Computed values

[HSE06 hybrid DFT] TaMoN (P4/nmm), Mn substituting for Ta, 1 in 8: energy of substitution = 1.6 eV
[PET-OMat-S (machine-learned potential)] Ni4Ir4ZrHf3 (Cm): bulk modulus K = 196 GPa
[DFT (PBEsol)] Ba3YSb2O9 (P-3m1), neutral O vacancy (next to 2 Sb), 30-atom cell: DOS within ~0.4 eV of EF = 0.079 states/eV per atom
[WC] Sn2V, film with its surfaces parallel to the (0001) planes, ~7 Å thick, outermost Sn replaced by Pb: net spin moment = 1.0 Bohr magnetons per atom
[SevenNet-l3i5 (machine-learned potential)] Mg4Ca3 (I4/mmm): bulk modulus K = 26 GPa
[DFT (PBEsol)] Al8CuMoTa (Cm), neutral copper on the aluminum site (Cu_Al) (next to 7 Al, 3 Cu and 2 Mo), 33-atom supercell, elemental reference states: defect formation energy = 0.4 eV
[DFT-LDA] IrCo3Ti2 (Pmn2_1) (remark: doubtful: it includes the strain energy of another functional's geometry): formation energy from the elements = -0.5 eV atom⁻¹
[r²SCAN+rVV10] Co4CaP2 (P4_2/mnm), neutral cobalt vacancy (V_Co), 28-atom supercell (remark: doubtful): spin polarisation in the vicinity of the Fermi level = -20.04 %, maximum site-projected spin moment = 1.491 μ_B